We ran r2SCAN+rVV10 on CsNaZrI6 (P312) and found that its magnetization M is 0.00 μ_B/atom.

When Ag16O5 (P-42m) is calculated with DFT-r2SCAN, the magnetization M is 0.00 μ_B/atom.